Calculated properties

the gas-phase dissociative electron attachment e⁻ + Si(OMe)(OEt) → Si(OEt)⁻ + OCH3 was studied in B2GP-PLYP-D3(BJ)//ωB97X-D3(BJ) (remark: not checked against measurements), where its 0 K thermochemical threshold energy equals 4.38 eV.
Within ωB97M-V//ωB97X-D3(BJ), the gas-phase dissociative electron attachment e⁻ + InCl2(NHtBu) → InCl2⁻ + NHtBu (remark: not checked against measurements) is found to have a 0 K thermochemical threshold energy of -0.56 eV.
Within r²SCAN-D4//ωB97X-D3(BJ), the gas-phase dissociative electron attachment e⁻ + Ga(OEt)3 → Ga(OEt)2⁻ + OEt (remark: not checked against measurements; a structure keeps a stray imaginary mode) is found to have a 0 K thermochemical threshold energy of 1.31 eV.
the gas-phase ion-pair formation e⁻ + Co(CO)(NO)(N2) → Co(CO)(N2)⁺ + NO⁻ + e⁻ was studied in r²SCAN-D4//ωB97X-D3(BJ) (remark: not checked against measurements), where its 0 K thermochemical threshold energy equals 9.18 eV.
the gas-phase dissociative ionization e⁻ + SiI4 → SiI3 + I⁺ + 2 e⁻ was studied in CCSD(T)//ωB97X-D3(BJ) (remark: not checked against measurements), where its 0 K thermochemical threshold energy equals 12.98 eV.
dissociative electron ionisation of isolated MoH₂Cl₄ to MoHCl₄⁺ + H + 2e⁻ (cation rearranged) was studied in B2GP-PLYP-D3(BJ)//ωB97X-D3(BJ) (remark: not checked against measurements; the neutral has a lower form), where its 0 K thermochemical threshold energy equals 9.75 eV.
Within ωB97M-V//ωB97X-D3(BJ), the gas-phase dissociative electron attachment e⁻ + W(O)Me → WMe⁻ + O (remark: not checked against measurements) is found to have a 0 K thermochemical threshold energy of 6.35 eV.
CaF⁺ formation from gas-phase CaF₂ (e⁻ + CaF₂ → CaF⁺ + F + 2e⁻) was studied in B2GP-PLYP-D3(BJ)//ωB97X-D3(BJ) (remark: not checked against measurements), where its 0 K thermochemical threshold energy equals 11.80 eV.
the gas-phase dissociative ionization e⁻ + Si(SiH3)2 → Si(SiH3)⁺ + SiH3 + 2 e⁻ was studied in PBE0-D3(BJ)//ωB97X-D3(BJ) (remark: not checked against measurements), where its 0 K thermochemical threshold energy equals 10.42 eV.
the gas-phase ion-pair formation e⁻ + Al(iBu)2 → Al(iBu)⁺ + iBu⁻ + e⁻ was studied in B2GP-PLYP-D3(BJ)//ωB97X-D3(BJ) (remark: not checked against measurements), where its 0 K thermochemical threshold energy equals 8.92 eV.
the gas-phase dissociative ionization e⁻ + ZrCl2Br → ZrClBr⁺ + Cl + 2 e⁻ was studied in ωB97M-V//ωB97X-D3(BJ) (remark: not checked against measurements), where its 0 K thermochemical threshold energy equals 12.43 eV.
Within ωB97M-V//ωB97X-D3(BJ), the ionizing collision of an electron with a free PbOF molecule producing PbF + O⁺ + 2e (remark: not checked against measurements) is found to have a 0 K thermochemical threshold energy of 16.48 eV.
Within B2GP-PLYP-D3(BJ)//ωB97X-D3(BJ), ion-pair production in the gas phase (e + GeCl₂Br₂ → GeClBr₂⁺ + Cl⁻ + e) (remark: not checked against measurements) is found to have a 0 K thermochemical threshold energy of 8.34 eV.
ion-pair production in the gas phase (e + AlClBr → AlBr⁺ + Cl⁻ + e) was studied in PBE0-D3(BJ)//ωB97X-D3(BJ) (remark: not checked against measurements), where its 0 K thermochemical threshold energy equals 8.56 eV.
the gas-phase dissociative ionization e⁻ + MoCpBr2 → MoCpBr⁺ + Br + 2 e⁻ was studied in PBE0-D3(BJ)//ωB97X-D3(BJ) (remark: not checked against measurements), where its 0 K thermochemical threshold energy equals 9.85 eV.
the gas-phase dissociative ionization e⁻ + Ru(CO)3(thf) → Ru(CO)2(thf) + CO⁺ + 2 e⁻ (thf: tetrahydrofuran) was studied in PBE0-D3(BJ)//ωB97X-D3(BJ) (remark: not checked against measurements), where its 0 K thermochemical threshold energy equals 15.70 eV.